crystal; theory; remark; result
isolated Pb atom on a suspended pristine GaSe monolayer; r²SCAN+rVV10; "this method missed its lab check; the top is a crossing of two electronic states"; "energy relative to the free atom (at the transition state for passing through) 0.98 eV; energy relative to bulk Pb (at the transition state for passing through) 4.08 eV"
single Ta atom on S-deficient freestanding monolayer 1T-PtS2, one S atom removed from the top surface; r²SCAN+rVV10; "this method missed its lab check; may not be converged"; "energy relative to the free atom (at the transition state for passing through) -4.41 eV; energy relative to bulk Ta (at the transition state for passing through) 3.89 eV"
single Mg atom on S-deficient freestanding monolayer 1T-ZrS2, one S atom removed from the top surface; RPBE on r²SCAN+rVV10 geometries; the same calculation in r2SCAN+rVV10 missed its lab check; "energy relative to the free atom (at the transition state for passing through) 0.94 eV; energy relative to an adatom on the pristine sheet (at the transition state for passing through) 2.40 eV"
Y adatom on a free-standing graphene sheet with a C monovacancy edged by 3 N dopants, one on each rim site; HSE06+rVV10 on r²SCAN+rVV10 geometries; "the same calculation in r2SCAN+rVV10 missed its lab check; the highest hop lies on one face, not in the crossing"; "energy relative to the free atom (at the transition state for passing through) -2.90 eV; energy relative to an adatom on the pristine sheet (at the transition state for passing through) -1.20 eV"
Li adatom on free-standing graphene with a H-passivated six-atom pore (one ring missing), one H on each of the 6 rim atoms; HSE06+rVV10 on r²SCAN+rVV10 geometries; the same calculation in r2SCAN+rVV10 missed its lab check; "energy relative to the free atom (at the transition state for passing through) 0.18 eV; energy relative to an adatom on the pristine sheet (at the transition state for passing through) 1.50 eV"
single Ir atom on freestanding 1T-PtS2 monolayer with two S vacancies at nearest sites on opposite faces; HSE06+rVV10 on r²SCAN+rVV10 geometries; "the same calculation in r2SCAN+rVV10 missed its lab check; the empty opening is metastable"; "energy relative to the free atom (at the transition state for passing through) -3.81 eV; energy relative to an adatom on the pristine sheet (at the transition state for passing through) -0.71 eV"
Ni adatom on freestanding h-BN (monolayer) with a Stone-Wales bond-rotation defect; HSE06+rVV10 on r²SCAN+rVV10 geometries; "the same calculation in r2SCAN+rVV10 missed its lab check; the atom heals the defect"; "energy relative to the free atom (at the transition state for passing through) 0.16 eV; energy relative to an adatom on the pristine sheet (at the transition state for passing through) 0.39 eV"
Fe adatom on free-standing graphene with a F-passivated six-atom pore (one ring missing), one F on each of the 6 rim atoms; RPBE on r²SCAN+rVV10 geometries; the same calculation in r2SCAN+rVV10 missed its lab check; "energy relative to the free atom (at the transition state for passing through) 0.41 eV; energy relative to an adatom on the pristine sheet (at the transition state for passing through) 0.39 eV"